Task: estimate the r²SCAN+rVV10 result for the reaction [C2H2N3]* + Hf(NMe2)4 → NMe2* + [C2H2N3]Hf(NMe2)3 (Hf(NMe2)4 = tetrakis(dimethylamido)hafnium) at a full inhibitor layer of 1,2,4-triazole (bound by triazole + NH2* → C2H2N3* + NH3; 3.4 per nm²) on amorphous Si3N4 with 4.3 NH2 and 4.3 NH per nm² (1.16 nm² cell) (remark: one patch of a glass that a learned potential made; the slab has a lower form).
Answer: Bader charge of the reacting Si atom at the transition state 3.06 e and Bader charge of the reacting Hf atom at the transition state 2.45 e

Q: What does r²SCAN+rVV10 give for the reaction O-[C4H12NSi]* + MoO2Br2 → O-MoOBr2(O[C4H12NSi])* at a full inhibitor layer of bis(dimethylamino)dimethylsilane (bound by SiMe2(NMe2)2 + H* → SiC4H12N* + C2H7N; 2.1 per nm²), less one molecule per cell, on amorphous SiO2 with 4.1 OH per nm² (1.45 nm² cell) (remark: an unconfirmed saddle; one patch of a glass that a learned potential made; the reference layer relaxed to a lower form; the slab has a lower form)?
A: The Bader charge of the reacting Si atom at the transition state is 3.08 e and the Bader charge of the reacting Mo atom at the transition state is 2.44 e.